First-principles data

PBEsol predicts that MgHfO3 (magnesium hafnate) (R-3, No. 148) (remark: doubtful) has a mean electron effective mass of 2.00 electron masses.
optB88-vdW predicts that NaLiAg2Sr2S4 (Cm) has a mean electron effective mass of 0.22 electron masses.
PBEsol+U gives Cs2VMnF6 (Fm-3m, No. 225) a mean electron effective mass of 0.45 electron masses.
TASK gives Li3Au3H4F2 (Cm) a mean electron effective mass of 0.28 electron masses.
PBEsol predicts that SnHfO3 (R3m, No. 160) has a mean electron effective mass of 0.37 electron masses.
r2SCAN gives K2HgBrCl3 (Cm) a mean electron effective mass of 0.49 electron masses.
mBJ predicts that Rb2NaIrO6 (Fm-3m, No. 225) has a mean electron effective mass of 1.88 electron masses.
PBEsol predicts that RbKAuP (Ama2) has a mean electron effective mass of 0.32 electron masses.
r²SCAN-L gives Ga2B2AsP3 (Pm) a mean electron effective mass of 0.48 electron masses.
mBJ predicts that KInH2F4 (I422, No. 97) has a mean electron effective mass of 1.15 electron masses.
rMS-RPBEl gives TiSiO4 (titanium orthosilicate) (I-4, No. 82) (remark: doubtful) a mean electron effective mass of 3.79 electron masses.
r²SCAN+D3(BJ) gives FrLiHgTeSe (C2221, No. 20) a mean electron effective mass of 0.15 electron masses.